Calculated properties

With LDA, we obtain for Ba2Sc2Pb2O (I4/mmm) a magnetic moment of 0.00 μB/atom.

With r2SCAN+rVV10, we obtain for KAgSe (potassium silver selenide) (P63/mmc, hexagonal) a calculated Kane energy E_P of the lowest direct interband transition of 5.16 eV.

With r2SCAN, we obtain for Ca3C3S (P21, monoclinic) a volume of 17.1 Å³ per atom.

With r2SCAN, we obtain for MgIrH4 (magnesium iridium hydride) (P4/mmm, tetragonal) a formation energy from the elements of 0.07 eV per atom.

With r2SCAN, we obtain for intermetallic LiMg2In2 (Cmcm, orthorhombic) (no spin) a density of 4.38 g cm⁻³, an atomization energy per atom of 2.16 eV per atom and a density of states at the Fermi energy of 0.327 per eV per atom.

With r2SCAN+rVV10, we obtain for Ge2Cl3F (Cm, monoclinic) a volume of 25.7 Å³ per atom.

Calculations on Nb2Pd3Se8 (Pbam) with HSE06 yield a calculated min. direct gap of 1.14 eV, a density of 6.12 g cm⁻³ and an energy relative to competing phases of -40 meV per atom.

Calculations on Cs3ReN3 (cesium rhenium nitride) (C2/m, monoclinic) (temperature: 300) with Boltzmann equation in PET-MAD, on a structure that the potential relaxed and DFT didn't yield a mean lattice thermal conductivity κ_L at 300 K (BTE, machine learning potential) of 0.55 W/mK, a MLIP-BTE lattice thermal conductivity κ_L in the best-conducting direction at 300 K of 0.74 W/mK, a lowest directional lattice thermal conductivity at 300 K from the Boltzmann transport equation with a machine-learning interatomic potential of 0.39 W/mK, a MLIP-based Boltzmann-transport lattice thermal conductivity anisotropy (highest/lowest direction) at 300 K of 1.91, an isotropic average of κ_l at 300 K in the absence of isotopic disorder (MLFF-based Boltzmann transport calculation) of 0.56 W/mK and an avg. phonon linewidth/frequency (300 K, BTE, ML potential) of 6.1 %.

With r2SCAN fit to orders, we obtain for Ba2FeTaO6 (barium iron tantalum oxide) (P4/mmm, tetragonal) (transition: Néel) a mean-field Néel temperature T_N from energy mapping of 843 K, a θ_CW (fit to energies of magnetic configurations) of -787 K, a width of the magnon spectrum from mapping the energies of magnetic orders onto a spin model of 95 meV and a spin-wave speed c from a spin model fitted to the energies of magnetic orderings of 39.5 km s⁻¹.

Calculations on ZnICl (P42/nmc, tetragonal) with rev-vdW-DF2 yield a magnetic moment of 0.00 μB/atom.

With PBEsol, we obtain for NaZnP (sodium zinc phosphide) (P63/mmc, hexagonal) a calculated min. direct gap of 1.10 eV.

Calculations on YSbBr6 (C2) with HSE06+D3 yield a calculated min. direct gap of 3.84 eV, a density of 4.33 g cm⁻³ and an energy relative to competing phases of 22 meV per atom.